Task: estimate the r2SCAN meta-GGA result for Pd5B2 deposited on GaAs(100).
Answer: interface energy 0.65 J/m²

Q: What does r2SCAN meta-GGA give for VSi2 deposited on Si(111), with segregated W?
A: The interface energy is 1.61 J/m².